Relaxed structures from a DFT study of the etch step (*Ge)GeH3 + *Ge-H → *Ge + *Ge + GeH4(g) (GeH4 leaving, with a neighbour's H; once the site has reacted with 2 H2) on Ge(100)-(2×1), with one H on each dimer atom

They can include metastable forms, forms that only their symmetry keeps from distorting, and reference structures, such as a clean host or a free molecule. Many lattices were held, and may come from another functional. Learned potentials proposed many of the starting structures, and made any amorphous part.

A slab (56 Ge and 28 H atoms), relaxed in r2SCAN+rVV10 with the first 32 atoms held:
84
Lattice="11.3135 0 0 0 11.3135 0 0 0 25" pbc="T T F"
H 3.677 0.849 6.007
H 9.331 0.846 6
H 4.808 1.98 6.007
H 10.467 1.982 6
H 0.846 3.674 6
H 6.505 3.677 6.007
H 1.982 4.811 6
H 7.637 4.808 6.007
H 3.674 6.503 6
H 9.334 6.505 6.007
H 4.811 7.639 6
H 10.465 7.637 6.007
H 0.849 9.334 6.007
H 6.503 9.331 6
H 1.98 10.465 6.007
H 7.639 10.467 6
Ge 2.828 0 6.937
Ge 8.485 0 6.937
Ge 0 2.828 6.937
Ge 5.657 2.828 6.937
Ge 2.828 5.657 6.937
Ge 8.485 5.657 6.937
Ge 0 8.485 6.937
Ge 5.657 8.485 6.937
Ge 1.414 1.414 8.352
Ge 7.071 1.414 8.352
Ge 4.243 4.243 8.352
Ge 9.899 4.243 8.352
Ge 1.414 7.071 8.352
Ge 7.071 7.071 8.352
Ge 4.243 9.899 8.352
Ge 9.899 9.899 8.352
Ge 0.02 5.635 9.744
Ge 5.663 0.015 9.784
Ge 11.292 0.021 9.76
Ge 2.828 2.844 9.77
Ge 8.507 2.797 9.765
Ge 5.633 5.68 9.762
Ge 2.857 8.453 9.76
Ge 8.462 8.499 9.761
Ge 7.081 4.255 11.094
Ge 9.918 7.067 11.088
Ge 1.429 9.902 11.078
Ge 4.284 1.488 11.185
Ge 1.405 4.234 11.213
Ge 7.059 9.898 11.231
Ge 9.895 1.404 11.263
Ge 4.234 7.052 11.268
Ge 8.528 5.624 12.448
Ge 0.007 8.495 12.45
Ge 2.846 11.308 12.451
Ge 5.717 2.943 12.607
Ge 0.025 2.824 12.688
Ge 2.78 5.628 12.695
Ge 5.658 8.491 12.698
Ge 8.462 11.289 12.703
Ge 7.241 7.051 13.913
Ge 1.463 1.286 13.987
Ge 9.87 4.296 14.008
Ge 1.329 7.15 14.001
Ge 9.968 9.809 14.007
Ge 4.163 9.967 14.017
Ge 7.02 1.463 14.057
Ge 4.188 4.19 14.118
H 6.495 5.997 14.742
Ge 5.112 0.518 15.286
Ge 3.293 2.229 15.26
Ge 10.804 6.174 15.283
Ge 9.04 7.943 15.275
Ge 2.287 9.012 15.272
Ge 0.506 10.764 15.267
Ge 8.466 2.879 15.411
H 4.6 7.074 15.771
Ge 4.557 5.579 16.098
H 9.385 1.995 16.284
H 7.619 3.747 16.363
H 5.469 0.15 16.746
H 2.911 2.584 16.71
H 11.199 5.799 16.731
H 8.593 8.325 16.704
H 2.656 8.638 16.727
H 0.134 11.16 16.716
H 5.782 5.21 16.935
H 3.296 5.32 16.94

A slab (56 Ge and 28 H atoms), relaxed in r2SCAN+rVV10 with the first 32 atoms held:
84
Lattice="11.3135 0 0 0 11.3135 0 0 0 25" pbc="T T F"
H 3.677 0.849 6.007
H 9.331 0.846 6
H 4.808 1.98 6.007
H 10.467 1.982 6
H 0.846 3.674 6
H 6.505 3.677 6.007
H 1.982 4.811 6
H 7.637 4.808 6.007
H 3.674 6.503 6
H 9.334 6.505 6.007
H 4.811 7.639 6
H 10.465 7.637 6.007
H 0.849 9.334 6.007
H 6.503 9.331 6
H 1.98 10.465 6.007
H 7.639 10.467 6
Ge 2.828 0 6.937
Ge 8.485 0 6.937
Ge 0 2.828 6.937
Ge 5.657 2.828 6.937
Ge 2.828 5.657 6.937
Ge 8.485 5.657 6.937
Ge 0 8.485 6.937
Ge 5.657 8.485 6.937
Ge 1.414 1.414 8.352
Ge 7.071 1.414 8.352
Ge 4.243 4.243 8.352
Ge 9.899 4.243 8.352
Ge 1.414 7.071 8.352
Ge 7.071 7.071 8.352
Ge 4.243 9.899 8.352
Ge 9.899 9.899 8.352
Ge 0.016 5.637 9.742
Ge 5.664 0.013 9.785
Ge 11.292 0.02 9.759
Ge 2.828 2.843 9.769
Ge 8.505 2.796 9.765
Ge 5.632 5.678 9.762
Ge 2.857 8.451 9.759
Ge 8.461 8.5 9.762
Ge 7.077 4.25 11.094
Ge 9.91 7.063 11.089
Ge 1.426 9.898 11.076
Ge 4.282 1.485 11.184
Ge 1.396 4.231 11.207
Ge 7.049 9.889 11.235
Ge 9.89 1.398 11.262
Ge 4.228 7.046 11.269
Ge 0 8.492 12.447
Ge 2.844 11.302 12.448
Ge 8.517 5.621 12.453
Ge 5.712 2.94 12.607
Ge 0.019 2.821 12.685
Ge 2.768 5.622 12.689
Ge 5.651 8.478 12.706
Ge 8.455 11.284 12.701
Ge 7.227 7.034 13.932
Ge 1.457 1.28 13.98
Ge 9.862 4.29 14.008
Ge 1.321 7.146 13.999
Ge 9.959 9.804 14.004
Ge 4.155 9.959 14.019
Ge 7.015 1.458 14.054
Ge 4.174 4.183 14.111
H 6.488 5.986 14.779
Ge 5.108 0.511 15.28
Ge 3.286 2.218 15.256
Ge 10.794 6.172 15.277
Ge 9.031 7.942 15.275
Ge 2.273 9.009 15.272
Ge 0.496 10.763 15.261
Ge 8.46 2.871 15.411
H 4.602 7.073 15.786
Ge 4.457 5.58 16.093
H 9.383 1.989 16.281
H 7.609 3.735 16.365
H 5.465 0.138 16.738
H 2.907 2.569 16.708
H 11.181 5.799 16.726
H 8.608 8.317 16.713
H 2.63 8.637 16.73
H 0.126 11.165 16.707
H 3.106 5.387 16.805
H 5.575 5.133 17.036

A slab (56 Ge and 28 H atoms), relaxed in r2SCAN+rVV10 with the first 32 atoms held:
84
Lattice="11.3135 0 0 0 11.3135 0 0 0 25" pbc="T T F"
H 3.677 0.849 6.007
H 9.331 0.846 6
H 4.808 1.98 6.007
H 10.467 1.982 6
H 0.846 3.674 6
H 6.505 3.677 6.007
H 1.982 4.811 6
H 7.637 4.808 6.007
H 3.674 6.503 6
H 9.334 6.505 6.007
H 4.811 7.639 6
H 10.465 7.637 6.007
H 0.849 9.334 6.007
H 6.503 9.331 6
H 1.98 10.465 6.007
H 7.639 10.467 6
Ge 2.828 0 6.937
Ge 8.485 0 6.937
Ge 0 2.828 6.937
Ge 5.657 2.828 6.937
Ge 2.828 5.657 6.937
Ge 8.485 5.657 6.937
Ge 0 8.485 6.937
Ge 5.657 8.485 6.937
Ge 1.414 1.414 8.352
Ge 7.071 1.414 8.352
Ge 4.243 4.243 8.352
Ge 9.899 4.243 8.352
Ge 1.414 7.071 8.352
Ge 7.071 7.071 8.352
Ge 4.243 9.899 8.352
Ge 9.899 9.899 8.352
Ge 8.532 2.782 9.743
Ge 11.293 0.021 9.762
Ge 2.822 2.852 9.768
Ge 0.013 5.641 9.779
Ge 5.625 5.689 9.761
Ge 2.831 8.482 9.758
Ge 8.462 8.492 9.769
Ge 5.671 11.301 9.778
Ge 7.091 4.221 11.026
Ge 4.261 1.446 11.138
Ge 9.867 7.052 11.139
Ge 1.402 9.911 11.116
Ge 4.21 7.101 11.242
Ge 9.913 1.4 11.266
Ge 1.443 4.251 11.254
Ge 7.062 9.87 11.252
Ge 2.828 0.026 12.483
Ge 5.719 2.897 12.487
Ge 8.417 5.59 12.487
Ge 11.29 8.482 12.484
Ge 0.04 2.839 12.696
Ge 2.846 5.684 12.737
Ge 5.625 8.472 12.733
Ge 8.474 11.274 12.694
Ge 1.548 1.413 14.039
Ge 7.029 1.467 13.988
Ge 9.847 4.282 13.992
Ge 4.574 4.43 14.017
Ge 6.888 6.748 14.01
Ge 1.317 7.157 14.047
Ge 9.901 9.766 14.037
Ge 4.152 10 14.046
Ge 5.148 0.575 15.271
Ge 3.505 2.473 15.262
Ge 10.74 6.163 15.273
Ge 8.844 7.81 15.264
Ge 2.256 9.056 15.292
Ge 0.492 10.821 15.277
Ge 8.443 2.868 15.386
H 9.334 1.974 16.277
H 7.572 3.736 16.32
H 3.576 6.014 16.633
H 5.264 7.833 16.56
H 5.538 0.207 16.722
H 3.099 2.768 16.723
H 11.106 5.772 16.726
H 8.541 8.221 16.729
H 0.131 11.181 16.739
H 2.6 8.715 16.761
Ge 4.74 6.657 17.381
H 5.855 5.633 17.564
H 4.261 7.158 18.739

A slab (56 Ge and 28 H atoms), relaxed in r2SCAN+rVV10 with the first 32 atoms held:
84
Lattice="11.3135 0 0 0 11.3135 0 0 0 25" pbc="T T F"
H 3.677 0.849 6.007
H 9.331 0.846 6
H 4.808 1.98 6.007
H 10.467 1.982 6
H 0.846 3.674 6
H 6.505 3.677 6.007
H 1.982 4.811 6
H 7.637 4.808 6.007
H 3.674 6.503 6
H 9.334 6.505 6.007
H 4.811 7.639 6
H 10.465 7.637 6.007
H 0.849 9.334 6.007
H 6.503 9.331 6
H 1.98 10.465 6.007
H 7.639 10.467 6
Ge 2.828 0 6.937
Ge 8.485 0 6.937
Ge 0 2.828 6.937
Ge 5.657 2.828 6.937
Ge 2.828 5.657 6.937
Ge 8.485 5.657 6.937
Ge 0 8.485 6.937
Ge 5.657 8.485 6.937
Ge 1.414 1.414 8.352
Ge 7.071 1.414 8.352
Ge 4.243 4.243 8.352
Ge 9.899 4.243 8.352
Ge 1.414 7.071 8.352
Ge 7.071 7.071 8.352
Ge 4.243 9.899 8.352
Ge 9.899 9.899 8.352
Ge 8.53 2.784 9.744
Ge 11.294 0.021 9.762
Ge 2.823 2.85 9.768
Ge 0.012 5.64 9.779
Ge 5.625 5.69 9.762
Ge 2.833 8.482 9.757
Ge 8.462 8.492 9.769
Ge 5.672 11.301 9.779
Ge 7.094 4.225 11.028
Ge 4.266 1.45 11.14
Ge 9.869 7.054 11.138
Ge 1.408 9.913 11.116
Ge 4.215 7.104 11.243
Ge 9.914 1.401 11.264
Ge 1.445 4.251 11.252
Ge 7.065 9.872 11.254
Ge 2.836 0.027 12.484
Ge 5.722 2.904 12.492
Ge 8.419 5.595 12.49
Ge 11.294 8.483 12.48
Ge 0.042 2.839 12.693
Ge 2.85 5.683 12.733
Ge 5.633 8.471 12.737
Ge 8.475 11.276 12.695
Ge 1.552 1.413 14.037
Ge 7.031 1.471 13.99
Ge 9.853 4.286 13.988
Ge 4.577 4.437 14.026
Ge 6.89 6.745 14.02
Ge 1.321 7.157 14.04
Ge 9.908 9.768 14.033
Ge 4.161 10.002 14.05
Ge 5.153 0.581 15.276
Ge 3.505 2.476 15.266
Ge 10.747 6.165 15.27
Ge 8.854 7.814 15.261
Ge 2.265 9.051 15.289
Ge 0.5 10.818 15.277
Ge 8.452 2.871 15.382
H 9.346 1.976 16.268
H 7.59 3.742 16.32
H 5.474 8.208 16.581
H 5.554 0.223 16.728
H 3.09 2.77 16.724
H 11.116 5.763 16.719
H 8.562 8.233 16.726
H 0.136 11.181 16.737
H 4.019 6.207 16.791
H 2.612 8.694 16.753
Ge 5.118 7.019 17.469
H 6.353 6.146 17.661
H 4.626 7.531 18.818

A slab (55 Ge and 24 H atoms), relaxed in r2SCAN+rVV10 with the first 32 atoms held:
79
Lattice="11.3135 0 0 0 11.3135 0 0 0 25" pbc="T T F"
H 3.677 0.848 6.007
H 9.331 0.846 6
H 4.808 1.98 6.007
H 10.467 1.982 6
H 0.846 3.674 6
H 6.505 3.677 6.007
H 1.982 4.811 6
H 7.637 4.808 6.007
H 3.674 6.503 6
H 9.334 6.505 6.007
H 4.811 7.639 6
H 10.465 7.637 6.007
H 0.848 9.334 6.007
H 6.503 9.331 6
H 1.98 10.465 6.007
H 7.639 10.467 6
Ge 2.828 0 6.937
Ge 8.485 0 6.937
Ge 0 2.828 6.937
Ge 5.657 2.828 6.937
Ge 2.828 5.657 6.937
Ge 8.485 5.657 6.937
Ge 0 8.485 6.937
Ge 5.657 8.485 6.937
Ge 1.414 1.414 8.352
Ge 7.071 1.414 8.352
Ge 4.243 4.243 8.352
Ge 9.899 4.243 8.352
Ge 1.414 7.071 8.352
Ge 7.071 7.071 8.352
Ge 4.243 9.899 8.352
Ge 9.899 9.899 8.352
Ge 11.292 0.022 9.765
Ge 8.514 2.8 9.769
Ge 2.822 2.85 9.767
Ge 5.63 5.682 9.761
Ge 11.312 5.652 9.76
Ge 2.852 8.46 9.771
Ge 8.465 8.495 9.767
Ge 5.683 11.299 9.76
Ge 4.264 1.426 11.122
Ge 7.071 4.251 11.087
Ge 9.872 7.054 11.136
Ge 1.419 9.907 11.1
Ge 1.395 4.241 11.221
Ge 7.071 9.895 11.236
Ge 9.904 1.408 11.273
Ge 4.251 7.068 11.275
Ge 2.836 0.016 12.473
Ge 5.722 2.853 12.527
Ge 8.447 5.623 12.519
Ge 11.312 8.489 12.462
Ge 0.027 2.837 12.712
Ge 2.796 5.652 12.718
Ge 5.651 8.525 12.714
Ge 8.471 11.293 12.71
Ge 3.934 3.788 13.877
Ge 1.577 1.417 14.03
Ge 9.848 4.298 14.027
Ge 7.144 7.058 14.006
Ge 1.323 7.161 14.035
Ge 9.991 9.834 14.019
Ge 4.175 10.016 14.035
Ge 6.996 1.433 14.062
H 6.267 6.144 14.9
Ge 5.073 0.582 15.335
Ge 10.778 6.184 15.293
Ge 9.021 7.969 15.295
Ge 2.303 9.039 15.274
Ge 0.553 10.832 15.267
Ge 8.418 2.887 15.406
Ge 3.261 2.366 15.734
H 9.306 2.028 16.333
H 7.538 3.776 16.311
H 5.576 0.063 16.71
H 11.159 5.812 16.744
H 8.634 8.349 16.741
H 2.675 8.657 16.726
H 0.167 11.186 16.723

A slab (55 Ge and 24 H atoms), relaxed in r2SCAN+rVV10 with the first 32 atoms held:
79
Lattice="11.3135 0 0 0 11.3135 0 0 0 25" pbc="T T F"
H 3.677 0.849 6.007
H 9.331 0.846 6
H 4.808 1.98 6.007
H 10.467 1.982 6
H 0.846 3.674 6
H 6.505 3.677 6.007
H 1.982 4.811 6
H 7.637 4.808 6.007
H 3.674 6.503 6
H 9.334 6.505 6.007
H 4.811 7.639 6
H 10.465 7.637 6.007
H 0.849 9.334 6.007
H 6.503 9.331 6
H 1.98 10.465 6.007
H 7.639 10.467 6
Ge 2.828 0 6.937
Ge 8.485 0 6.937
Ge 0 2.828 6.937
Ge 5.657 2.828 6.937
Ge 2.828 5.657 6.937
Ge 8.485 5.657 6.937
Ge 0 8.485 6.937
Ge 5.657 8.485 6.937
Ge 1.414 1.414 8.352
Ge 7.071 1.414 8.352
Ge 4.243 4.243 8.352
Ge 9.899 4.243 8.352
Ge 1.414 7.071 8.352
Ge 7.071 7.071 8.352
Ge 4.243 9.899 8.352
Ge 9.899 9.899 8.352
Ge 8.528 2.785 9.745
Ge 11.292 0.022 9.76
Ge 2.823 2.85 9.767
Ge 0.012 5.64 9.78
Ge 5.624 5.689 9.761
Ge 2.831 8.482 9.756
Ge 8.463 8.49 9.767
Ge 5.673 11.302 9.781
Ge 7.088 4.224 11.032
Ge 4.265 1.45 11.141
Ge 9.864 7.048 11.14
Ge 1.402 9.912 11.112
Ge 4.212 7.101 11.241
Ge 9.913 1.401 11.263
Ge 1.445 4.248 11.252
Ge 7.066 9.868 11.251
Ge 2.831 0.025 12.477
Ge 5.714 2.907 12.5
Ge 8.408 5.596 12.497
Ge 11.289 8.483 12.477
Ge 0.038 2.838 12.693
Ge 2.847 5.679 12.731
Ge 5.633 8.467 12.729
Ge 8.475 11.275 12.693
Ge 1.545 1.404 14.034
Ge 7.029 1.468 13.989
Ge 9.845 4.282 13.989
Ge 4.565 4.434 14.04
Ge 6.878 6.746 14.033
Ge 1.316 7.155 14.033
Ge 9.909 9.768 14.034
Ge 4.158 9.996 14.033
Ge 5.147 0.571 15.265
Ge 3.495 2.46 15.262
Ge 10.743 6.163 15.266
Ge 8.851 7.814 15.259
Ge 2.276 9.036 15.286
Ge 0.508 10.805 15.281
Ge 8.456 2.855 15.386
H 9.36 1.951 16.253
H 7.6 3.712 16.342
H 5.536 0.207 16.717
H 3.084 2.739 16.724
H 11.107 5.774 16.718
H 8.569 8.228 16.727
H 2.649 8.663 16.74
H 0.146 11.168 16.742
